Simulation summary

* trigonal intermetallic PdPtBiSn (P3m1), periodic 1/1 multilayer: DFT-PBE average volume per atom 22 Å3/atom
* Ga2SeS, 2D slab, double layer, 180° relative rotation, S facing a hollow of the other layer: DFT (LDA) bilayer E_bind per unit area 0.138 J m⁻²